DFT results

formula & space group & system & theory & result \\
\hline
tetragonal Al8Sn & No. 139 & - & DFT (LDA) & V/N 16.9 Å3/atom \\
trigonal NbMoTe4 & No. 164 & (0001) biaxial strain, ε = +1% & r2SCAN+rVV10 & V/N 26.9 Å3/atom \\
tetragonal CaCoNiPb2 & No. 131 & - & MACE-MPA-0 (machine-learned potential) & V/N 22.6 Å3/atom \\
triclinic C9H8BrNO & No. 2 & at p = 4 GPa & optPBE-vdW & calculated E_g^dir 2.733 eV \\
orthorhombic CoAu5In2 & No. 25 & - & MACE-MPA-0 (machine-learned potential) & formation energy 0.00 eV per atom \\
orthorhombic ZrVTi2Si4 & No. 47 & - & DFT-r2SCAN & formation energy -0.43 eV per atom \\
Föppl-structure LiO & - & uniaxial strain ∥ [1-100]: +1.5% & MACE-MPA-0 (machine-learned potential) & E_strain 0.821 meV/atom; uniaxial stress (+ tensile, − compressive) 2.026 GPa \\
NbCr2InB4 & Pmmm & - & N12 & calculated energy band gap 0.00 eV \\
MnCoCd2 & P4/mmm & - & PET-OMat-S (machine-learned potential) & lowest q = 0 optical phonon frequency ν_opt (minus sign if imaginary) 92.32 1/cm \\
monoclinic HfTi2N3 & No. 12 & - & PET-OMat-S (machine-learned potential) & bulk elastic modulus 255 GPa \\
μ-Nb6Co7 & No. 166 & - & DFT-PBEsol & magnetization M 0.08 μB per atom \\
orthorhombic TiSb4 & No. 72 & - & HSE06+D3(BJ) & formation energy -0.15 eV per atom \\
C10H10Br4N2Pt & C2/m & +1.5% shear strain between [001] and [010] & rVV10 & electron effective mass m* 2.78 m_0 \\
triclinic P8Se11O & No. 1 & - & rev-vdW-DF2 & V/N 23.6 Å3/atom \\
triclinic ordered Hf0.125Ti0.875O2 & No. 1 & uniaxial strain ∥ [001]: -1% & HSEsol & calculated energy band gap 3.84 eV \\
MoO2 & Pa-3 & on the lattice of RuO2 & DFT-r2SCAN & elastic constant C44 152.7 GPa; largest on-site spin moment 1.851 μ_B; VRH Poisson's ratio 0.356; longitudinal acoustic velocity (polycrystalline average) 8.894 km/s; isotropic aggregate V_S 4.203 km/s; θ_D from the mean sound velocity 665.5 K \\